Computed values

A two-dimensional crystal of ZrSn4S10 (space group C2/m) (1-layer slab) was studied in EV93, where its electron effective mass equals 1.01 m_e.
Within HSE06+D3(BJ), a two-dimensional crystal of Bi2Sb4Se3Te6 (space group Cm) (1-layer slab) is found to have an electron effective mass of 0.11 m_e.
A two-dimensional crystal of SbTeCl (space group P3m1) (2-layer) was studied in HISS+SOC, where its electron effective mass equals 0.18 m_e.
CsKCdPbO4 (space group P2/m) was studied in r2SCAN, where its electron effective mass equals 0.37 m_e.
Within HSE06, Cs2AgAuCl5F (space group Fmm2) (remark: doubtful: two programs disagree under PBEsol) is found to have an electron effective mass of 1.21 m_e.
Within r2SCAN, Hf2TiSnS8 (space group C2/m) (remark: doubtful) is found to have an electron effective mass of 0.62 m_e.
Within optB88-vdW, Rb2GeClIBr2 (space group Immm) is found to have an electron effective mass of 0.13 m_e.
Y2AlGaO6 (space group P21/c) was studied in r2SCAN, where its electron effective mass equals 0.51 m_e.
Within HISS, NaAg11Sb4O16 (space group P2) is found to have an electron effective mass of 0.38 m_e.
CaAgAuSiS4 (space group C2) was studied in PBEsol, where its electron effective mass equals 0.30 m_e.
Pb4Sn4S2TeSe5 (space group Pm) was studied in r2SCAN (remark: doubtful: the gap is so narrow that the bands may be inverted), where its electron effective mass equals 0.18 m_e.
Within r²SCAN+D3(BJ), In2Ga2TeSe2S (space group Pm) is found to have an electron effective mass of 0.20 m_e.
Within r²SCAN+rVV10, NaLiReI6 (space group P312) (remark: not the ground state; doubtful) is found to have an electron effective mass of 1.16 m_e.
Within PBEsol, AgCdPS4 (space group C2) is found to have an electron effective mass of 0.27 m_e.
SnAt2 (space group C2/m) was studied in rVV10, where its electron effective mass equals 0.17 m_e.
A sheet of HfS2 (space group R-3m) (2 layers) was studied in rVV10, where its electron effective mass equals 0.44 m_e.
Within TASK, AuBS2 (space group P21) is found to have an electron effective mass of 0.59 m_e.
zirconium diselenide (space group P63mc) was studied in LDA, where its electron effective mass equals 0.54 m_e.
Within optPBE-vdW, ordered Ba0.5Ca1.5Ge (space group Pmc21) (remark: doubtful: the gap is so narrow that the bands may be inverted) is found to have an electron effective mass of 0.16 m_e.
Within r2SCAN, BaMgAsH (space group P3m1) (remark: doubtful) is found to have an electron effective mass of 0.38 m_e.
KBiSSe (space group R3m) was studied in HSE06, where its electron effective mass equals 0.23 m_e.
Within r2SCAN, YLu3Sc4In2N10 (space group C2) (remark: doubtful) is found to have an electron effective mass of 0.40 m_e.
CaMgGe (space group P4/nmm) was studied in HSE12s, where its electron effective mass equals 0.40 m_e.
YBO2Se (space group Cmc21) was studied in r2SCAN, where its electron effective mass equals 1.30 m_e.